DFT results

MnPtCuZn (No. 216); r2SCAN; average Bader charge of Mn: 0.89 e; average Bader charge of Pt: -1.26 e; average Bader charge of Cu: -0.04 e; average Bader charge of Zn: 0.42 e
SrCaNiGa (No. 160); r²SCAN+rVV10; average Bader charge of Sr: 1.06 e; average Bader charge of Ca: 0.91 e; average Bader charge of Ni: -1.15 e; average Bader charge of Ga: -0.82 e
Mg2GeSiN4 (Pmn21); r2SCAN; average Bader charge of Mg: 1.70 e; average Bader charge of Ge: 2.06 e; average Bader charge of Si: 3.15 e; average Bader charge of N: -2.15 e
BBr3 (P63/m); r²SCAN+rVV10; average Bader charge of B: 1.73 e; average Bader charge of Br: -0.58 e
LiAgGeF6 (P-31c); r2SCAN; average Bader charge of Li: 0.92 e; average Bader charge of Ag: 0.85 e; average Bader charge of Ge: 2.79 e; average Bader charge of F: -0.76 e
Hg2Te2Cl (No. 2); r²SCAN+rVV10; average Bader charge of Hg: 0.29 e; average Bader charge of Te: 0.03 e; average Bader charge of Cl: -0.63 e
SnSb6Te10 (No. 166); r²SCAN+rVV10; average Bader charge of Sn: 0.68 e; average Bader charge of Sb: 0.60 e; average Bader charge of Te: -0.43 e
Ca4Mn3O10 (Pbca); r²SCAN+U; average Bader charge of Ca: 1.59 e; average Bader charge of Mn: 2.01 e; average Bader charge of O: -1.24 e
SmAuPb (No. 194); r2SCAN; average Bader charge of Sm: 1.57 e; average Bader charge of Au: -1.07 e; average Bader charge of Pb: -0.50 e
Li2AcUF8 (I-4); r²SCAN+U; average Bader charge of Li: 0.92 e; average Bader charge of Ac: 2.49 e; average Bader charge of U: 2.40 e; average Bader charge of F: -0.84 e
C22H32N6O6 (No. 2); r²SCAN+rVV10; average Bader charge of C: 0.39 e; average Bader charge of H: 0.15 e; average Bader charge of O: -1.25 e; average Bader charge of N: -1.01 e
IrAt3 (No. 12); r²SCAN+rVV10; average Bader charge of Ir: -0.08 e; average Bader charge of At: 0.03 e
LiTl3Mo2O8 (No. 186); r2SCAN; average Bader charge of Li: 0.90 e; average Bader charge of Tl: 0.82 e; average Bader charge of Mo: 2.67 e; average Bader charge of O: -1.09 e
RbCoFe2Br8 (No. 1); r²SCAN+U+rVV10; average Bader charge of Rb: 0.87 e; average Bader charge of Co: 1.14 e; average Bader charge of Fe: 1.31 e; average Bader charge of Br: -0.58 e
KHoMo2O8 (No. 60); r2SCAN; average Bader charge of K: 0.90 e; average Bader charge of Ho: 2.29 e; average Bader charge of Mo: 2.75 e; average Bader charge of O: -1.09 e
C6H20Br2N2O2 (No. 2); r²SCAN+rVV10; average Bader charge of C: 0.24 e; average Bader charge of H: 0.24 e; average Bader charge of O: -1.24 e; average Bader charge of N: -1.11 e; average Bader charge of Br: -0.74 e